DFT results

Cl6KNp (P-31c, no. 163) was studied in r2SCAN+rVV10, where its ΔEf equals -1.99 eV per atom.
Within r2SCAN+rVV10, AlBr7Se (Pc, no. 7) is found to have a ΔEf of -0.66 eV per atom.
Within DFT (r2SCAN), CuS2Ti (R3m, no. 160) is found to have a ΔEf of -1.10 eV per atom.
Within r2SCAN+rVV10, CCl8Si3 (P-1, no. 2) is found to have a ΔEf of -1.25 eV per atom.